Calculated properties

* Ti2TcFe(11-23) surface in R-3m: r²SCAN surface energy 2.74 J/m2
* PdPt3Pb4(21-30) surface in P6_3/mmc: r²SCAN surface energy 0.80 J/m2
* CsAcO2(0001) surface in P6_3/mmc: r²SCAN+rVV10 surface energy 0.49 J/m2
* NaPtGa2(170) surface in Cmcm: r²SCAN+rVV10 surface energy 0.83 J/m2
* Ba4TiBi4(221) surface in P-42_1c: r²SCAN+rVV10 (remark: perhaps lowered by a distortion) surface energy 0.53 J/m2
* (SF6)(F2) in R-3, (2-1-13) surface: r²SCAN+rVV10 surface energy 0.06 J/m2
* NaGaSe2(011) surface in Pna2_1: r²SCAN+rVV10 surface energy 0.49 J/m2
* Eu2Pd6Si(0001) surface in R-3m: r²SCAN surface energy 1.16 J/m2
* NaTaSe2 in P63/mmc, (0001) surface: r²SCAN surface energy 0.63 J/m2
* LaMgPd(20-21) surface in P-62m: r²SCAN surface energy 0.98 J/m2
* Ba2AgAsSe(10-13) surface in P6_3/mmc: r²SCAN+rVV10 surface energy 0.80 J/m2
* LaY2B6 in R-3m, (20-25) surface: r²SCAN surface energy 1.57 J/m2
* NaBaAlWO6(110) surface in F-43m: r²SCAN (remark: may be polar) surface energy 3.08 J/m2
* V3OsBe8(0001) surface in P3m1, another termination: r²SCAN surface energy 2.98 J/m2
* Zr2W3Re in Pmma, (001) surface: r²SCAN surface energy 3.31 J/m2
* antimony triazide(01-12) surface in R-3: r²SCAN+rVV10 surface energy 0.21 J/m2
* Li2GdSiN3(001) surface in C2/m: r²SCAN+rVV10 surface energy 1.11 J/m2
* MoIr5Pt3(0001) surface in R-3m: r²SCAN surface energy 1.49 J/m2
* Sc3TaN4(201) surface in Cmmm: r²SCAN+rVV10 surface energy 1.74 J/m2
* BAsO3(01-13) surface in P-3: r²SCAN+rVV10 (remark: perhaps lowered by a distortion) surface energy 0.18 J/m2
* PtBe(201) surface in P2_13: r²SCAN surface energy 1.89 J/m2
* MnAl2Si(11-20) surface in P6_3/mmc: r²SCAN surface energy 1.35 J/m2
* Co5Pt4Ga3(221) surface in C2/m: r²SCAN surface energy 1.47 J/m2
* AgCuGa2O4(11-20) surface in P-6m2: r²SCAN surface energy 1.14 J/m2